DFT results

At the optB88-vdW on rev-vdW-DF2 geometries level, an ordered monolayer of the thiol C8H18S (R-SH → RS* + H*, R = octyl, H* on a surface anion) on bare tetragonal SrTiO3(001), TiO2-ended (3.3 molecules per nm², 1 per cell) (remark: not checked against measurements) shows a ΔE_rxn per molecule (vs uncoated surface + gas, negative if favourable) of -1.93 eV.
According to HSE06 on r²SCAN geometries, an O atom (bonded to 3 Ga; 3.53 Å from the defect) at interstitial H (charge +1; as a hydroxyl; nearest metals Ga at 2.3 Å, Ga at 2.3 Å, Ga at 2.5 Å, Ga at 2.5 Å and Ga at 3.1 Å) in amorphous Ga2O3 (remark: such values missed their lab check; a learned potential made the glass) has a NQCC C_Q for ¹⁷O of 5.03 MHz.
According to DD-PBE0 on HSE06 geometries, a niobium-on-zirconium substitution (Nb(Zr)) in monoclinic zirconia (P2_1/c, #14) (charge -1, spin 1, about C1 symmetry, nucleus: Zr with 7 O at 2.07 to 2.26 Å, 3.43 Å from the atom with the most spin) (remark: hardly checked against measurements for such a metal; the isotropic part lacks core polarization) has a b(⁹¹Zr) (axial hf coupling, A∥ = a + 2b) of 0.21 MHz.
At the harmonic transition-state theory on rev-vdW-DF2 level, the reaction HCN* → CH* + N* on Al/Co-terminated CoAl(110) precovered with 14.3 Al per nm² (0.91 nm² cell) (remark: this method missed its lab check on clean surfaces' barriers; the surface itself rearranges) shows a common logarithm of the rate constant of the back reaction in s⁻¹ per site, at 300 °C and unit coverages of -8.7.